amorphous In-Zn-O with In:Zn = 1:2, Zn atom (bonded to 4 O and 1 H; to 4 O without the defect; 1.74 Å from the defect) at an O vacancy with two H 4.1 and 4.2 Å away (charge 0; as two H on metals; the missing O was bonded to 4 In; the metals nearest to the vacant site are In at 2.3 Å, In at 2.6 Å, In at 2.6 Å, In at 2.8 Å and Zn at 3.0 Å)
functional: r²SCAN
remark: not checked against measurements; a learned potential made the glass; with the core hole its sign may differ
Zn 1s BE shift (initial state only) vs. mean Zn BE of the defect-free film: 0.34 eV
initial-state zinc 1s core-electron binding energy minus that of the same atom without the defect: -0.12 eV

amorphous Ga-Zn-O with Ga:Zn = 1:5, Zn atom (bonded to 4 O; 2.58 Å from the defect) at interstitial H (charge -1; as a hydroxyl; nearest metals Zn at 2.3 Å, Zn at 2.3 Å, Ga at 2.4 Å, Zn at 2.4 Å and Zn at 2.6 Å)
functional: r²SCAN
remark: not checked against measurements; a learned potential made the glass; it may ionize in a larger cell; metals trap two of the electrons, and in HSE06 such forms are almost never as stable as charge +1; without the cell's charged background, about 0.2 eV higher per unit of positive charge; with the core hole its sign may differ
Zn 1s BE shift (initial state only) vs. mean Zn BE of the defect-free film: -0.01 eV
initial-state zinc 1s core-electron binding energy minus that of the same atom without the defect: -0.09 eV

amorphous Ga-Zn-O with Ga:Zn = 2:1, Zn atom (bonded to 4 O; 3.11 Å from the defect) at interstitial H (charge -1; as H on metal; nearest metals Ga at 1.6 Å, Zn at 2.5 Å, Zn at 3.0 Å, Zn at 3.1 Å and Zn at 3.2 Å)
functional: r²SCAN
remark: not checked against measurements; a learned potential made the glass; usually not the lowest form at this charge; without the cell's charged background, about 0.2 eV higher per unit of positive charge; with the core hole its sign may differ
Zn 1s BE shift (initial state only) vs. mean Zn BE of the defect-free film: 0.14 eV
initial-state zinc 1s core-electron binding energy minus that of the same atom without the defect: 0.04 eV